DFT results

Cl/Si(001)-(2×1), reaction SiH4(g) + Cl* → H* + SiH3Cl(g) (exchange with a surface group; the two bonds swap partners) at a surface Ge atom next to Si, 2.36 nm² cell by r²SCAN+rVV10 (remark: not checked against measurements; other bonds change too) -> reaction energy from separated reactants to separated products -0.25 eV, reaction energy from separated reactants to adsorbed products, before desorption -0.15 eV